Calculated properties

GGA-PBEsol run on tetragonal P42/nmc phase of ZrO2 with Gd (12.5% of cation sites) and Ce (6.25% of cation sites), charge-balanced by vacancies on 3.12% of the O sublattice, zero pressure, one Zr26Gd4Ce2O62 SQS (remark: not checked against measurements; 4f levels left out) finished: calculated band gap (counting any defect levels) = 2.09 eV
transition-state theory on PBEsol with r2SCAN+rVV10's prefactor run on Cu adatom (single) on Cu(100), top layer Cu_3Au in composition (remark: not checked against measurements; the added element's arrangement is assumed) finished: adatom hop rate per path along the easy diffusion direction at 25 °C = 50 s⁻¹, adatom hop rate per path along the easy diffusion direction at 100 °C = 7600 s⁻¹, adatom hop rate per path along the easy diffusion direction at 250 °C = 2.3e+06 s⁻¹, adatom hop rate per path along the easy diffusion direction at 400 °C = 5.6e+07 s⁻¹